Computed values

PET-OMat-S (machine-learned potential) gives ZnRbP (P4/nmm, no. 129) a volume per atom of 25.3 A^3/atom.